reaction SiClN(CH3)2* → SiN(CH3)2* + Cl* on Si-terminated ZrSi2(021) (axes c < a < b) / r2SCAN+rVV10//rev-vdW-DF2 (remark: the same calculation in rev-vdW-DF2 missed its lab check; the barrier may be too low, as DFT didn't follow the whole path) / activation energy from the adsorbed reactant 0.27 eV
wurtzite ZnO with Li on 25% of the cation sites and Ga on 25% of the cation sites, stress-free, one quasi-random Zn24Li12Ga12O48 cell, single domain / r2SCAN+rVV10 (remark: this method missed its lab check) / piezoelectric tensor component d33 13.1 pm/V / piezoelectric tensor component d31 -6.2 pm/V / piezoelectric tensor component d15 -13.6 pm/V / effective piezoelectric coefficient d33,f of a clamped film along c 7.44 pm/V
reaction Rh(cod)(Cp)* + O* → Rh(cyclo[CCHCHCHCH])(cod)* + OH* on Rh(211), cod: 1,5-cyclooctadiene / optB88-vdW//rev-vdW-DF2 (remark: the same calculation in rev-vdW-DF2 missed its lab check) / Ea relative to separately adsorbed reactants 1.16 eV
SiH2(NHtBu)2 adsorbed on Ru(0001), with a full layer of H in fcc hollows, molecularly adsorbed at 0.63 per nm² / r2SCAN+rVV10 (remark: at best metastable, as a reacted form is lower in r2SCAN+rVV10) / deformation energy of the surface 1.75 eV / adsorbate deformation energy 1.57 eV / E_int between the deformed adsorbate and surface -4.25 eV / ΔEc,nl on adsorption (nonlocal dispersion term) -0.89 eV
amorphous InGaZnO4, O atom (bonded to 1 In, 1 Ga and 1 Zn; 3.63 Å from the defect) at interstitial H (charge -1; as H on metal; nearest metals Zn at 1.7 Å, Ga at 1.8 Å, Zn at 2.7 Å, Ga at 2.9 Å and Zn at 3.0 Å) / HSE06 on r2SCAN geometries (remark: such values missed their lab check; a learned potential made the glass; usually not the lowest form at this charge; the sign means little, as η is near 1) / nuclear quadrupole coupling constant C_Q of ¹⁷O 5.66 MHz
diamond cubic silicon, B at a substitutional site complexed with Mn in an interstitial position (B_Si–Mn_i), ground-state structure at each charge state q / DD-r2SCAN / ε(+/0) − Ev 0.65 eV / pressure derivative of the (+1/0) level position above the valence-band maximum -22 meV/GPa / pressure coefficient of the (+1/0) transition level relative to the conduction band, as depth below the CBM 5 meV/GPa
Lu-doped, O-deficient anatase TiO2 (2 Lu_Ti + 1 V_O in 12 f.u.), lowest in energy of the arrangements tried, cell shape and volume relaxed, space group P1, parent anatase cell axes with a ≤ b / LDA (remark: the same calculation in PBEsol on the r2SCAN+rVV10 structure missed its lab check) / optical dielectric constant along the a axis 5.92 / clamped-ion permittivity along the b axis 5.44 / optical-frequency dielectric constant for E ∥ c 5.41
amorphous HfO2 with 6.7 F per nm², ligand transfer F* + BCl3 → Cl* + BFCl2, which hands Cl to a top Hf atom (originally bonded to 5 F and 1 O), 1.19 nm² cell / HSE06-D3(BJ)//r2SCAN+rVV10 (remark: not checked against measurements; one patch of a glass that a learned potential made; the surface is metastable, as it has a lower form) / adsorption energy E_ads prior to reaction, with negative values for exothermic adsorption -1.42 eV / overall reaction energy, separated reactants to separated products -0.40 eV / ΔE_rxn (separated reactants → adsorbed products, before desorption) -0.76 eV / E_des of the gaseous product 0.36 eV
4H-SiC (P63mc), vacancy of C, 4H polytype, charge +2, on the C site with 4 Si at 1.89 Å, atom: C with 4 Si at 1.85 to 1.92 Å, 3.1 Å from the defect / r2SCAN (remark: the vacancy's electrons may be shared out unevenly) / net Bader charge on C in the ground state -2.70 e / shift in the QTAIM atomic charge of C from its value in the defect-free crystal 0.03 e
gaseous As(OH)3⁻, doublet, in loosely held pieces, anion of: trihydroxyarsine / ωB97X-D3(BJ) / minimum interatomic separation between As and O 1.691 Å
cubic yttrium oxide (Ia-3), F substitutional on O (FO), defect charge of -1 / r2SCAN (remark: such values missed their lab check) / initial-state O 1s core-level shift ΔEB with respect to the perfect crystal for the atom at 4.0 Å from the defect centre -0.32 eV / initial-state O 1s core-level shift ΔEB with respect to the perfect crystal for the atom at 4.1 Å from the defect centre -0.21 eV
EtCp adsorbed on Si-terminated IrSi(011) (axes b < a < c) / rev-vdW-DF2 / shortest C–Si bond length between adsorbate and surface 1.93 Å / shortest C–Ir bond length between adsorbate and surface 2.24 Å / max. C-C bond length (adsorbate) 1.54 Å